Computed values

Compound; Symmetry; Case; Method; Remark; Result
monoclinic Ba₄WO₇ (001); P2₁; -; r²SCAN; on (001), with the saddle 0.08 eV below the gas; barrier to splitting gaseous H2 in r2SCAN 0 eV
triclinic KGeTaO₅ (121); P-1; -; r²SCAN; on (121), next to K, O and Ta; "barrier to splitting gaseous H2 in r2SCAN 0.1 eV; barrier to splitting adsorbed H2 in r2SCAN 0.25 eV; transition-state energy for splitting H2 in r2SCAN 0.10 eV"
Y4Sb3O; P4/nmm; (001) surface; r²SCAN; on the second side of (001), next to Sb and Y; "barrier to splitting gaseous H2 in r2SCAN 1.68 eV; barrier to splitting adsorbed H2 in r2SCAN 1.87 eV; transition-state energy for splitting H2 in r2SCAN 1.68 eV; energy of H2's fragments side by side in r2SCAN 1.46 eV"
Mg3NiSbTe2; R3m; (10-17) surface; r²SCAN; on the Mg side of (10−17), nearest to Ni; barrier to splitting gaseous H2 in r2SCAN 0 eV
tetragonal Ni₅Zn₃GaAs (001); P4mm; -; r²SCAN; on the ZnGa side of (001), next to Ga and Zn; "barrier to splitting gaseous H2 in r2SCAN 0.84 eV; energy of H2's fragments side by side in r2SCAN 0.29 eV; transition-state energy for splitting H2 in r2SCAN 0.84 eV"
SrLa2Y5NiBi6S2; R3m; (10-116) surface; the study of a molecule's splitting in DFT (r2SCAN, on a path from the gas that only a learned potential relaxed); on the Ni side of (1 0 −1 16); barrier to splitting gaseous H2 in r2SCAN 0 eV
tetragonal Mg₈TiHg₇ (108); P4mm; -; r²SCAN; on the second side of (108), with the saddle 0.05 eV below the gas; barrier to splitting gaseous H2 in r2SCAN 0 eV
orthorhombic KNi₂CoO₄ (021); Cmmm; -; r²SCAN; on (021), next to K, Ni and O; "barrier to splitting gaseous H2 in r2SCAN 0.05 eV; barrier to splitting adsorbed H2 in r2SCAN 0.13 eV; transition-state energy for splitting H2 in r2SCAN 0.05 eV"
pyrite-type CoPS (100); -; -; r²SCAN; on (100), next to Co and P; "barrier to splitting gaseous H2 in r2SCAN 0.26 eV; barrier to splitting adsorbed H2 in r2SCAN 0.57 eV; transition-state energy for splitting H2 in r2SCAN 0.26 eV; energy of H2's fragments side by side in r2SCAN -0.96 eV"
trigonal Sc₂Zr₂Tl₂C₃ (0001); P-3m1; -; r²SCAN; on the Sc side of (0001), nearest to Sc; barrier to splitting gaseous H2 in r2SCAN 0.14 eV
Zr4Tl2C2N; P-3m1; (0001) surface; r²SCAN; on (0001), next to Tl; "barrier to splitting gaseous H2 in r2SCAN 1.27 eV; transition-state energy for splitting H2 in r2SCAN 1.27 eV; energy of H2's fragments side by side in r2SCAN 0.62 eV"
tetragonal Mg₃Pd₂₀Si₆ (001); I4/mmm; -; r²SCAN; on the Pd side of (001), with the saddle 0.08 eV below the gas; barrier to splitting gaseous H2 in r2SCAN 0 eV